First-principles data

Au3 Bi1 H3 La3 P1 Sb1 in R3 / PBEsol / shear sound speed (polycrystalline): 2.080 km/s / θD from the mean sound velocity: 256.1 K